According to r2SCAN, Al1 Cu2 Pt3 Ti4 in No. 38 (remark: doubtful: it includes the strain energy of another functional's geometry) has an energy of mixing from Ti2CuAl2 and Ti2CuPt2 in the I4mm structure of -44.31 meV/atom.